Simulation summary

DFT-PBE gives a (100)-oriented surface of FTeY (P4/nmm) (12.2 Å film) a surface energy of 0.39 J/m2.